Calculated properties

According to r2SCAN, ZnTiTeO6 in P-31c, no. 163 (at 300 kelvin) has a lattice thermal conductivity κL in the a direction of 3.6 W m⁻¹ K⁻¹, a κL along b of 3.6 W m⁻¹ K⁻¹ and a lattice thermal conductivity along the c axis of 2.9 W m⁻¹ K⁻¹.

At the r2SCAN level, Y6TeO12 in R-3 (at 600 K) shows a lattice thermal conductivity κL in the a direction of 3.1 W m⁻¹ K⁻¹, a κL along b of 3.1 W m⁻¹ K⁻¹ and a lattice thermal conductivity along the c axis of 3.8 W m⁻¹ K⁻¹.